Ga2Ni4Ti3 in R-3m by r2SCAN -> energy of formation -0.4 eV per atom
(0001) Ba2MgB2O6 surface in R-3m by r2SCAN -> ionization potential 3.6 eV
Cu5Au6 in Immm, (001) surface by r2SCAN -> work function 4.9 eV
K2Mo9Se9 in P63/m, neutral Se vacancy by r2SCAN -> change of the net moment by a vacancy 0.85 μB
GeSi2O6 in C2/c by TASK -> calculated excess of the least direct gap over the band gap in TASK 0.21 eV
ThBi in Pm-3m, (110) surface by r2SCAN -> surface energy 0.7 J/m²
(10-10) Hf4C3As surface in P63/mmc by r2SCAN -> work function 3.9 eV
LiNbO3 (lithium niobate) in Pnma by r2SCAN -> bulk modulus 79 GPa [experiment: LiNbO3 (R3c): bulk modulus = 112 GPa]
Tb6PdSe5 in C2/m by r2SCAN -> bulk modulus 75 GPa
CoNd2BaO5 in Immm by r²SCAN+U -> bulk modulus 130 GPa
(2 0 -1) In3PdSr2 surface in Cm by r2SCAN (remark: on the first side of (20−1), C next to Sr, H to Pd and Sr) -> barrier to splitting adsorbed CH4 in r2SCAN 1.25 eV, barrier to splitting gaseous CH4 in r2SCAN 1.091 eV, transition-state energy for splitting CH4 in r2SCAN 1.09 eV
Ba2SiS4 (barium thiosilicate) in P21/m by r2SCAN -> calculated band gap 3.6 eV
MgBa2Li3Sb4 in P-4m2 by r²SCAN+rVV10 -> shear modulus 28 GPa, Young's modulus 69 GPa
Cs6K7 in P63/mmc, (21-30) surface by r²SCAN+rVV10 -> surface energy 0.1 J/m²
BaLa7Mg5Nb3O24 in P1 by HSE06, of the electrons alone, at long wavelengths -> birefringence 0.051, refractive index 2.067
HfMgN2 in I41/amd by HSEsol -> static permittivity 38
Ba2Ag2Te3 in C2/m by r²SCAN+rVV10 -> density 6.27 g/cm³, energy above competing phases 32 meV/atom, cohesive energy 3.84 eV/atom
TeSe5 in C2 by HSE06 with spin-orbit coupling -> calculated band gap 1.3 eV
CuSi in Immm, dilute limit of Ni doping by r2SCAN -> heat of solution of Ni -1.04 eV, heat of solution of Ni at saturation 0.02 eV, change of volume by one atom of Ni -3.1 Å³
A-type praseodymium(III) oxide in P-3m1 by HSE06 (remark: 4f levels left out) -> calculated least direct gap 5.54 eV, calculated band gap with spin-orbit coupling 5.17 eV [experiment: band gap = 3.8 eV (hexagonal)]
AuSc3N in Imma by HSE06 -> calculated band gap 0.0 eV
BiInO3 (bismuth indate) in Pna21 by HSE06 (remark: with spin-orbit coupling) -> energy above competing phases 53 meV/atom
Ca3Fe2TiO8 in P21 by r²SCAN+U -> net moment 0.0 μB per atom
calcium ferrite-type CaAl2O4 in Pnma by r2SCAN -> density 3.99 g/cm³, energy above competing phases 31 meV/atom, cohesive energy 6.24 eV/atom [experiment: CaAl2O4 (monoclinic, P21/c): density = 2.89 g/cm³]